amorphous indium-gallium oxide (1:5 In:Ga), O atom (bonded to 3 Ga; 3.66 Å from the defect) at interstitial H (charge -1; as a hydroxyl; nearest metals Ga at 2.4 Å, In at 2.6 Å, Ga at 2.7 Å, Ga at 2.9 Å and Ga at 2.9 Å) by LAK on r2SCAN geometries (remark: such values missed their lab check; a learned potential made the glass; metals trap two of the electrons, and in HSE06 such forms are almost never as stable as charge +1) → quadrupole coupling C_Q of ¹⁷O 4.22 MHz
amorphous gallium-zinc oxide (2:1 Ga:Zn), O atom (bonded to 2 Ga and 2 Zn; 2.73 Å from the defect) at an O vacancy (charge +2; the missing O was bonded to 3 Ga; nearest metals Ga at 2.7 Å, Ga at 2.7 Å, Ga at 3.3 Å, Zn at 3.3 Å and Ga at 3.3 Å) by r2SCAN meta-GGA (remark: such values missed their lab check; a learned potential made the glass) → quadrupole coupling C_Q of ¹⁷O -4.68 MHz, field-gradient asymmetry η 0.67
amorphous indium-zinc oxide (1:5 In:Zn), O atom (bonded to 1 In and 3 Zn; 3.76 Å from the defect) at interstitial H (charge -1; as a hydroxyl; nearest metals Zn at 2.3 Å, Zn at 2.3 Å, Zn at 2.5 Å, Zn at 2.5 Å and In at 2.6 Å) by HSE06 on r2SCAN geometries (remark: such values missed their lab check; a learned potential made the glass; it may ionize in a larger cell; metals trap two of the electrons, and in HSE06 such forms are almost never as stable as charge +1) → quadrupole coupling C_Q of ¹⁷O -3.41 MHz
amorphous In-Ga-Zn oxide (In:Ga:Zn = 5:1:6), O atom (bonded to 2 In and 1 Ga; 3.17 Å from the defect) at interstitial H (charge -1; as H on metal; nearest metals Zn at 1.6 Å, Zn at 1.7 Å, In at 3.1 Å, In at 3.4 Å and Zn at 3.4 Å) by LAK on r2SCAN geometries (remark: such values missed their lab check; a learned potential made the glass; usually not the lowest form at this charge; includes a lasting rearrangement of the glass) → quadrupole coupling C_Q of ¹⁷O 5.14 MHz
amorphous Ga-Zn oxide (Ga:Zn = 1:2), O atom (bonded to 1 Ga and 2 Zn; 3.45 Å from the defect) at an O vacancy with one H 2.1 Å away (charge +1; as H on metal; the missing O was bonded to 3 Ga; the metals nearest to the vacant site are Ga at 1.9 Å, Ga at 2.2 Å, Ga at 2.4 Å, Zn at 2.6 Å and Zn at 2.7 Å) by LAK on r2SCAN geometries (remark: such values missed their lab check; a learned potential made the glass) → quadrupole coupling C_Q of ¹⁷O 4.75 MHz
amorphous In-Zn oxide (In:Zn = 1:3), O atom (bonded to 1 In and 2 Zn; 2.84 Å from the defect) at interstitial H (charge -1; as H on metal; nearest metals Zn at 1.6 Å, Zn at 2.4 Å, Zn at 2.4 Å, Zn at 2.7 Å and Zn at 3.2 Å) by LAK on r2SCAN geometries (remark: such values missed their lab check; a learned potential made the glass; usually not the lowest form at this charge; includes a lasting rearrangement of the glass) → quadrupole coupling C_Q of ¹⁷O 4.05 MHz
amorphous indium-gallium oxide (3:1 In:Ga), O atom (neighbours Ga at 1.96 Å (which has 5 O), In at 2.22 Å (4 O), In at 2.25 Å (6 O), In at 2.27 Å (5 O); 2.55 Å from the defect) at an O vacancy holding one H (charge -1; as H on metal; the missing O was bonded to 3 In and 1 Ga; nearest metals In at 2.1 Å, In at 2.2 Å, Ga at 2.5 Å, In at 2.7 Å and In at 3.6 Å) by r2SCAN meta-GGA (remark: such values missed their lab check; a learned potential made the glass; it may ionize in a larger cell; metals trap two of the electrons, and in HSE06 such forms are almost never as stable as charge +1) → quadrupole coupling C_Q of ¹⁷O -1.62 MHz, field-gradient asymmetry η 0.66
amorphous gallium-zinc oxide (5:1 Ga:Zn), O atom (bonded to 3 Ga; 3.28 Å from the defect) at interstitial H (charge -1; as a hydroxyl; nearest metals Zn at 2.3 Å, Ga at 2.3 Å, Ga at 2.4 Å, Ga at 2.7 Å and Ga at 3.0 Å) by r2SCAN meta-GGA (remark: such values missed their lab check; a learned potential made the glass; metals trap two of the electrons; includes a lasting rearrangement of the glass) → quadrupole coupling C_Q of ¹⁷O 5.51 MHz, field-gradient asymmetry η 0.12
amorphous Ga-Zn oxide (Ga:Zn = 1:1), O atom (bonded to 2 Ga and 1 Zn; 3.84 Å from the defect) at an O vacancy holding one H (charge -1; as H on metal; the missing O was bonded to 2 Ga and 1 Zn; nearest metals Ga at 1.2 Å, Ga at 1.7 Å, Zn at 2.7 Å, Ga at 3.5 Å and Zn at 3.6 Å) by HSE06 on r2SCAN geometries (remark: such values missed their lab check; a learned potential made the glass; metals trap two of the electrons) → quadrupole coupling C_Q of ¹⁷O 5.60 MHz
In-Ga-Zn oxide (amorphous, 2:1:3 metal atomic ratio), O atom (bonded to 1 In, 1 Ga and 2 Zn; 2.71 Å from the defect) at an O vacancy holding two H (charge +2; as one H on metal and a hydroxyl; the missing O was bonded to 3 In and 1 Zn; nearest metals In at 2.0 Å, Zn at 2.3 Å, In at 2.4 Å, In at 2.8 Å and Zn at 2.8 Å) by r2SCAN meta-GGA (remark: such values missed their lab check; a learned potential made the glass) → quadrupole coupling C_Q of ¹⁷O 2.31 MHz, field-gradient asymmetry η 0.64
In-Ga-Zn oxide (amorphous, 5:1:3 metal atomic ratio), O atom (bonded to 3 In and 1 Zn; 3.32 Å from the defect) at an O vacancy with one H 2.5 Å away (charge -1; as H on metal; the missing O was bonded to 2 In, 1 Ga and 1 Zn; the metals nearest to the vacant site are In at 1.8 Å, In at 1.9 Å, In at 2.7 Å, In at 3.3 Å and Ga at 3.6 Å) by r2SCAN meta-GGA (remark: such values missed their lab check; a learned potential made the glass; it may ionize in a larger cell; metals trap two of the electrons, and in HSE06 such forms are almost never as stable as charge +1) → quadrupole coupling C_Q of ¹⁷O -1.91 MHz, field-gradient asymmetry η 0.13
amorphous indium-gallium oxide (2:1 In:Ga), O atom (bonded to 3 In; 3.11 Å from the defect) at an O vacancy holding one H (charge +1; as H on metal; the missing O was bonded to 2 In and 1 Ga; nearest metals Ga at 1.9 Å, In at 2.1 Å, In at 2.2 Å, In at 3.4 Å and In at 3.6 Å) by LAK on r2SCAN geometries (remark: such values missed their lab check; a learned potential made the glass) → quadrupole coupling C_Q of ¹⁷O 3.08 MHz